Simulation summary

[r2SCAN meta-GGA] Chevrel-phase ErMo6Se8: reflectivity (450 nm) = 43 %, reflectivity (550 nm) = 45 %, reflectivity (633 nm) = 45 %, reflectivity (650 nm) = 44 %
[r2SCAN meta-GGA] DyZn3 (Pnma, no. 62): ρλ along the worst axis = 24.3 ×10⁻¹⁶ Ω m²
[r2SCAN meta-GGA] Ca3In2Sn3 (Cmcm, no. 63), 119Sn Mössbauer spectrum: ⟨δ⟩ relative to CaSnO3 or SnO2 = 2.12 mm/s
[r2SCAN+rVV10 shifted to the HSE06 gap] RbCuPaSe3 (Cmcm, no. 63): calculated E_onset − Eg = 0.10 eV, photon energy hν at the 10 per micron onset of direct absorption = 3.74 eV, α at 589 nm (direct transitions only) = 0.00 per μm, limiting efficiency of a 0.5-micrometre-thick solar cell based on the direct absorption spectrum = 15.6 %